Simulation summary

Crystal, Symmetry, System, Method, Result, expt.
C14 Laves phase TiFe2, P63/mmc, -, GGA-PBE, formation energy -0.29 eV/atom, formation enthalpy = -87.446 kJ/mol (298 K)
InGaSe3, -, atomically thin sheet, r²SCAN, computed band gap 0.84 eV, -